With PW91, we obtain for the (100) facet of Mn2SnTi (space group Ama2) (8.8 Å thick) (remark: doubtful) an electron work function of 3.95 eV.